DFT results

When Fm-3m RbF(100) deposited on I4/mmm Rb2HgO2(001), lattice match 2 is calculated with r2SCAN+rVV10, the work of separation is 0.211 J/m², the shortest distance across is 3.04 Å and the interface dipole is 0.378 eV.
When Tl2Ge2O7 (space group P21/c) is calculated with derived from HSE06 and from an estimate of the branch point (r2SCAN), the shifted height of the branch point above the conduction-band bottom is 1.170 eV.
When Cr1 Hf1 V1 (space group Imma, #74) is calculated with r²SCAN, the density is 9.75 g/cm³, the energy above competing phases is 32 meV/atom, the cohesive energy is 4.81 eV/atom and the states at Fermi level is 1.44 per eV per atom.
We ran r2SCAN+rVV10 with HSE06 band edges on the Pm-3m KMgF3(100)/Pnma La2TiO5(100) interface, lattice match 2 and found that its valence offset (film less substrate) is -3.19 eV and its conduction offset (film less substrate) is 1.51 eV.
When the Fm-3m NaCl(100)/P-43m Cu3NbSe4(100) interface is calculated with r2SCAN+rVV10 with HSE06 band edges, the valence offset (film less substrate) is -2.73 eV and the conduction offset (film less substrate) is 1.80 eV.
We ran r2SCAN+rVV10 on TiAl(101) on top of HfO2(001) (baddeleyite structure) and found that its spacing is 1.41 Å.
When Fm-3m Al(100)/Fm-3m SrO(100) is calculated with r2SCAN+rVV10 with HSE06 band edges (remark: this method failed a lab check: a barrier's change between two metals on one substrate), the electron barrier is 1.50 eV and the hole barrier is 3.27 eV.
We ran r2SCAN+rVV10 on P42/mnm GeO2(100) deposited on I-42d CuPN2(101) and found that its work of separation is 1.20 J/m², its shortest distance across is 1.86 Å and its interface dipole is 1.40 eV.
We ran r2SCAN+rVV10 on Fm-3m Pt(110) deposited on I41/a CaWO4(112), lattice match 3 (remark: this method failed a lab check: work of separation) and found that its work of separation is 0.852 J/m².
When a HfC/BeTe(001) Schottky contact is calculated with r2SCAN with HSE06 band edges (remark: this method failed a lab check: a barrier's change between two contacts on one III–V crystal; this method failed a lab check: a barrier's change between two nitrides or other such compounds on Si or Ge), the electron barrier is 0.822 eV and the hole barrier is 1.59 eV.
We ran r2SCAN+rVV10 on P41212 Ti5Si4(100) deposited on F-43m BAs(111)A, lattice match 4 and found that its shortest distance across is 2.00 Å and its interface dipole is -0.171 eV.
When the Fm-3m BaF2(110)/P4/nmm LaOBr(001) interface is calculated with r2SCAN+rVV10 with HSE06 band edges, the valence offset (film less substrate) is -0.724 eV and the conduction offset (film less substrate) is 3.09 eV.
We ran r2SCAN+rVV10 on Fm-3m Co(100) on Fm-3m BaTe(100) (remark: this method failed a lab check: work of separation) and found that its work of separation is 1.15 J/m².
We ran r2SCAN+rVV10 on Fm-3m LiCl(100) deposited on C2/m As2Te3(201) and found that its work of separation is 0.188 J/m², its shortest distance across is 3.17 Å and its interface dipole is -0.0616 eV.
We ran r²SCAN on calcium hafnium oxide (space group R-3, #148) and found that its computed least direct gap is 5.73 eV.
We ran r2SCAN+rVV10 with HSE06 band edges on I4/m Zr5Te4(110)/Fm-3m SrS(100) (remark: this method failed a lab check: a barrier's change between two metals on one substrate) and found that its electron barrier is 0.859 eV and its hole barrier is 2.56 eV.
When an α-FeSi2/AlP(001) Schottky contact is calculated with r2SCAN with HSE06 band edges (remark: this method failed a lab check: a barrier's change between two contacts on one III–V crystal; this method failed a lab check: a barrier's change between two nitrides or other such compounds on Si or Ge), the electron barrier is 0.731 eV and the hole barrier is 1.53 eV.
We ran r2SCAN+rVV10 with HSE06 band edges on the P63mc CdS(10-10)/P-421m BaS3(100) interface and found that its valence offset (film less substrate) is -0.480 eV and its conduction offset (film less substrate) is -0.740 eV.
We ran r2SCAN+rVV10 with HSE06 band edges on I4/mmm TaNi2(001) on Fm-3m CaO(100) (remark: this method failed a lab check: a barrier's change between two metals on one substrate) and found that its electron barrier is 1.68 eV and its hole barrier is 3.63 eV.
When a vertical PtS2/MoxW1−xS2 (x = 0.25) heterostructure of monolayers is calculated with r2SCAN+rVV10 with HSE06 band edges (remark: this method failed a lab check: barrier for holes), the hole barrier from the lower sheet into the upper is 0.929 eV.
We ran r2SCAN+rVV10 on I4/mcm Ta2B(001) on F-43m AlAs(100) and found that its shortest distance across is 2.35 Å and its interface dipole is -0.498 eV.
When Cd1 F2 Si1 Sr2 (space group P63/mmc, #194) is calculated with r²SCAN, the formation energy is -2.24 eV/atom.
We ran r2SCAN+rVV10 on Cd28 O5 S23 (space group P-4m2, #115) and found that its bulk modulus is 69 GPa.
When Fm-3m Au(110) deposited on R-3 ZnPdF6(12-32), lattice match 2 is calculated with r2SCAN+rVV10 (remark: this method failed a lab check: work of separation), the work of separation is 1.05 J/m².
When In0.375Ga0.625As0.0625Sb0.9375/In0.5Al0.5As on In0.85Ga0.15As(001) is calculated with HSE06 + SOC, the electron barrier from the first layer into the second is -0.133 eV, the hole barrier from the first layer into the second is 0.981 eV, the computed first layer's gap is 0.318 eV and the computed second layer's gap is 1.17 eV.
We ran r2SCAN+rVV10 with HSE06 band edges on the I41/amd LuPO4(110)/P42/mnm SnO2(101) interface and found that its valence offset (film less substrate) is -0.519 eV and its conduction offset (film less substrate) is 4.92 eV.
We ran r2SCAN+rVV10 with HSE06 band edges on MgAl2S4 on ZrS2 (remark: this method failed a lab check: barrier for holes) and found that its hole barrier from the lower sheet into the upper is -1.04 eV.
When Fm-3m K2S(111) deposited on R-3c LaAlO3(0001) is calculated with r2SCAN+rVV10, the work of separation is 0.827 J/m², the shortest distance across is 2.70 Å and the interface dipole is -0.564 eV.
When Hf6 Ru1 Sb2 (space group P-62m, #189) (partner: Mg(0001)) is calculated with r2SCAN+rVV10, the work of adhesion to Mg(0001) by r2SCAN+rVV10 is 2.25 J/m² and the wetting ratio with Mg(0001) by r2SCAN+rVV10 is 1.59.
We ran r2SCAN+rVV10 with HSE06 band edges on P63/mmc Zr(0001)/F-43m BAs(111)B, lattice match 2 (remark: this method failed a lab check: a barrier's change between two metals on one substrate) and found that its electron barrier is 1.05 eV and its hole barrier is 0.702 eV.
We ran r2SCAN+rVV10 on indium tellurate (space group P321, #150) and found that its density is 6.82 g/cm³, its energy above competing phases is -91 meV/atom and its cohesive energy is 4.42 eV/atom.
When Hf5Zr3Ti (space group P63/mcm) is calculated with r²SCAN, the volume is 21.8 Å³/atom.